First-principles data

[DFT-r2SCAN] F-43m phase of SiGe with Sb-for-Si substitution at 6.25% of the Si positions (doping level 1.5×10²¹ cm⁻³), ordered alloy, periodic array of neutral dopants, at the undoped r2SCAN lattice, no spin-orbit coupling (remark: the same calculation in HSE06 missed its lab check; the sampled k-points may miss some valleys): Fermi level position above the VBM = 1.101 eV, electron Drude effective mass = 0.394 m0, plasma energy E_p without background dielectric screening = 2.27 eV
[scalar-relativistic Hartree-Fock] an isolated pair of neutral Br and Nb atoms, lowest electronic state found, spin-unrestricted (remark: unlike r2SCAN's): number of unpaired electrons (n_α − n_β) at r = 0.3 Å = 2, number of unpaired electrons (n_α − n_β) at r = 0.6 Å = 2, number of unpaired electrons (n_α − n_β) at r = 0.7 Å = 2, number of unpaired electrons (n_α − n_β) at r = 0.8 Å = 2, number of unpaired electrons (n_α − n_β) at r = 0.9 Å = 2, number of unpaired electrons (n_α − n_β) at r = 1 Å = 2
[rev-vdW-DF2] the reaction CCCC* → CCC* + C* on Si-terminated tetragonal MoSi2(112): breaking C–C bond length in the transition state = 2.18 Å, magnitude of the TS imaginary frequency with the slab atoms held fixed = 229 cm-1, net Bader charge on the adsorbate in the activated complex = -4.07 e, zero-point energy contribution to the forward activation barrier = -0.10 eV
[LC-ωPBE-D3(BJ)/SMD//B3LYP-D4] wet-etch step in which HCl(aq) cleaves the Ga-O bond of Ga(OH)₂(H₂O)-OIn(OH)₂(H₂O) (a cluster standing in for IGZO, ITO or another oxide of In, Ga, Zn or Sn), 3 further explicit waters, etchant at 1 mol/L, its parts already together, a path on which the metal first binds the new group (remark: this method missed its lab check; includes the metal's uptake of water; the metal may hold too few waters; forms with a further bridge, which can be much lower, were left out): complexation free energy at 25 °C (reactant complex minus separated reactants) = -87.6 kJ/mol, intermediate free energy referenced to the free reactants (bond not yet broken, entering group other than water bonded to the metal, 25 °C) = -78.7 kJ/mol, Gibbs energy ΔG of the post-reactive complex relative to the reactants at infinite separation (25 °C) = -62.4 kJ/mol
[PBEsol on rescaled r2SCAN geometries] tetragonal WSi₂ (tungsten disilicide) [I4/mmm], unsupported (110) film with a thickness of 0.68 nm, made, 3 atomic layers, with 5.6 Cl atoms/nm² adsorbed in an ordered layer on the top face, 300 K, current along [1-10] (remark: not checked against measurements): conductance per unit width in the ballistic limit = 5.43 G₀/nm, Sharvin conductance per unit area = 0.618 ×10¹⁵ S/m², per-area ballistic conductance ratio (G/A)/(G/A)_bulk = 4.50, ratio of electrical conductivity to that of the bulk for a common constant relaxation time = 2.10, G↑/(G↑ + G↓) in the ballistic limit (↑ = majority spin) = 49 %, ballistic conductance ratio G/G_clean (same crystallographic direction) = 0.741
[HSE06 at r2SCAN's lattice] monoclinic InGaZnO₄ (IGZO) [P2/m], lithium-hydrogen pair (Li_Zn–Hᵢ), Ga and Zn ordered in rows, charge 0, C1 symmetry, local vibrational mode: the highest of 3, mainly a stretch of O-H (remark: rough, as the stretch pulls hard on its neighbours): ω_harm = 3149 cm-1
[r2SCAN+rVV10//rev-vdW-DF2] reaction Rh(CO)* → Rh* + CO* on Rh(111) precovered with 9.9 AlCl per nm², 1.01 nm² cell (remark: the same calculation in rev-vdW-DF2 missed its lab check on clean surfaces' barriers; the surface itself rearranges; the layer rearranges into a higher form than its reference, and a lower one may exist; the slab's lower magnetic state isn't used): E_TS − E_IS, with the adsorbed reactant as initial state = 1.18 eV
[DFT-r2SCAN] Cl at the Σ5 (310)[001] symmetric tilt grain boundary in fcc Cu, one solute atom per 0.81 nm² (remark: only its sign was checked against measurements): Rice-Wang change in work of separation per solute atom, solute left in its as-cleaved position (negative if embrittling) = -2.66 eV, ΔW_sep per unit area, no solute redistribution after cleavage = -0.53 J m⁻²
[optB88-vdW//r2SCAN+rVV10] Ru(0001), with a quarter layer of O in hcp hollows (2×2), reaction H2 → H* + H* (on the surface's metal atoms), 1.01 nm² cell (remark: r2SCAN+rVV10 missed its lab check on barriers): transition-state energy relative to the adsorbed state = 0.14 eV, E_TS − E(separated reactants) = -0.32 eV
[r2SCAN+rVV10] free-standing (011)-oriented film of polar orthorhombic HfO₂ (Pmn21, 5 cation layers thick), indexed on a 3.4 × 5.1 × 3.8 Å cell, 1×2 cell, with 1 × (O²⁻ added on the positive face and O²⁻ taken off on the negative face) per 87 Å² cell (remark: not checked against measurements): ΔE_bulk of the parent phase relative to the m-phase (P21/c) = 109.9 meV per cation
[r2SCAN+rVV10] H-terminated Si(001)-(2×1), reaction SnCl4(g) + H* → SnCl3* + HCl(g) (exchange with a surface group; the two bonds swap partners) at a surface Ge atom next to Ge, 2.36 nm² cell (remark: other bonds change too): ZPE correction to the activation barrier, relative to the adsorbed state = -0.06 eV, ZPE correction to the transition state energy, referenced to the separated reactants = -0.04 eV, ZPE correction to the reaction energy, separated reactants → separated products = -0.04 eV
[detailed balance with unit sticking on optB88-vdW//rev-vdW-DF2] H₂O on the Al-terminated (100) surface of RuAl (remark: the same calculation in rev-vdW-DF2 missed its lab check on binding energies): log10 k_des (s⁻¹) at 200 °C = 9.6, log10 k_des (s⁻¹) at 300 °C = 10.5, log10 k_des (s⁻¹) at 400 °C = 11.1